Computed values

Crystal & Symmetry & System & Functional & Remark & Result \\
\hline
alpha-quartz SiO$_{2}$ & #154 & Si self-interstitial, total spin moment of 0 μB in the +4 charge state and 1 μB in the +3 charge state, with a metastable structure in the +4 charge state & DD-r²SCAN & one charge is never the lowest (negative U); an unsure charge correction; such values missed their lab check & vertical emission energy for radiative electron capture at charge state +4 4.43 eV; vertical valence-band-to-defect transition energy, initial charge +4 6.15 eV \\
the reaction RuCl(CO)3* + AlH3Cl* → RuHCl(CO)3* + AlH2Cl* on Ru(0001) & - & - & harmonic transition-state theory on rev-vdW-DF2 & this method missed its lab check on barriers; only an estimate, as no saddle converged & log10(k$_{f}$/s⁻¹) at 200 °C, per site at unit coverages 1.1; log10(k$_{f}$/s⁻¹) at 300 °C, per site at unit coverages 3.3; log10(k$_{f}$/s⁻¹) at 400 °C, per site at unit coverages 4.8 \\